First-principles data

According to r2SCAN+rVV10, LiSb2Te (P4/mmm) has a lowest principal plasma energy of 8.35 eV, a solar absorption efficiency of a flat surface of 5 % and a negative of the ratio of the real to the imaginary part of the permittivity at 300 nm of 2.87.

At the PBEsol level, cubic MgPtGe (No. 216) (wavelength: 633, thickness: 10) shows a lowest principal plasma energy of 7.09 eV, a reflectivity R(λ = 633 nm) of 81 %, a negative of the ratio of the real to the imaginary part of the permittivity at 633 nm of 2.36, a color coordinate L* of 86, an a* (+ red, − green) of -2 and a CIELAB yellow-blue coordinate b* of 45.

According to PBEsol, orthorhombic NaB₂P₂ (No. 25) (wavelength: 633, thickness: 10) has a lowest principal plasma energy of 2.07 eV, a photon-energy span of the optically clear window above the lowest-lying plasmon mode of 0.15 eV, a reflectivity R(λ = 633 nm) of 36 %, a negative of the ratio of the real to the imaginary part of the permittivity at 633 nm of 0.00, a color coordinate L* of 42 and an a* (+ red, − green) of 21.

According to r2SCAN, trigonal Ba₄PtGa₂ (No. 164) (wavelength: 633, thickness: 10) has a lowest principal plasma energy of 1.84 eV, a reflectivity R(λ = 633 nm) of 46 %, a negative of the ratio of the real to the imaginary part of the permittivity at 633 nm of 0.23, a color coordinate L* of 71, an a* (+ red, − green) of -2 and a CIELAB yellow-blue coordinate b* of 12.